formula	system	theory	remark	result
a-In-Zn-O (cation ratio In:Zn = 1:3)	18 In atoms, defect-free, melt-quenched sample 5	DFT-r2SCAN	not checked against measurements; a learned potential made the glass	mean initial-state 1s binding energy of the 7 In atoms bound to 5 O minus that of all In atoms -0.01 eV; mean initial-state 1s binding energy of the 9 In atoms bound to 6 O minus that of all In atoms -0.06 eV
amorphous In-Ga-Zn-O (In:Ga:Zn = 2:1:3)	24 In atoms, defect-free, melt-quenched sample 6	DFT-r2SCAN	not checked against measurements; a learned potential made the glass	mean initial-state 1s binding energy of the 7 In atoms bound to 5 O minus that of all In atoms 0.15 eV; mean initial-state 1s binding energy of the 16 In atoms bound to 6 O minus that of all In atoms -0.10 eV